Simulation summary

r²SCAN+rVV10 predicts that Rh4Ti3Te4 (I-42m) has a volume per atom of 20.4 A^3/atom.

r²SCAN+rVV10 gives Sr2BiO4 (Pbam) a volume per atom of 16.0 A^3/atom.

r²SCAN0 gives tetragonal Ca7BaTe8F48 (I4mm) a volume per atom of 20.1 A^3/atom.

DFT-r2SCAN predicts that orthorhombic Ir4Pt3PdNi8O32 (Pmmm) has a volume per atom of 10.2 A^3/atom.

DFT-r2SCAN gives trigonal Zn3RhThSr2K (P3m1) a volume per atom of 33.6 A^3/atom.

DFT-r2SCAN gives monoclinic Sn2Hf3CN (P21/m) a volume per atom of 16.9 A^3/atom.

r²SCAN+rVV10 predicts that orthorhombic VTi4GaO12 (Pmma) has a volume per atom of 10.2 A^3/atom.

HSEsol gives Cd11Zn4AlPTe15 (Cm) a volume per atom of 31.5 A^3/atom.

DFT-PBEsol gives trigonal OsTh2La2Na (P-3m1) a volume per atom of 33.1 A^3/atom.

DFT-r2SCAN gives trigonal Sn4LaTe2 (P-3m1) a volume per atom of 38.7 A^3/atom.

DFT-r2SCAN gives triclinic Al15Co16B (P-1) a volume per atom of 11.1 A^3/atom.

DFT-r2SCAN gives tetragonal HgAgTi2 (P4/nmm) a volume per atom of 18.1 A^3/atom.

r²SCAN+rVV10 gives rhombohedral La4CaO2N3 (R-3m) a volume per atom of 17.3 A^3/atom.

r²SCAN+rVV10 predicts that hexagonal AcPb2Br2F5 (P63/mmc) has a volume per atom of 21.6 A^3/atom.

r²SCAN+rVV10 predicts that rhombohedral MgCaS2 (R-3m) has a volume per atom of 20.1 A^3/atom.

r²SCAN+rVV10 predicts that trigonal Tb7As3Se6 (P-31m) has a volume per atom of 27.2 A^3/atom.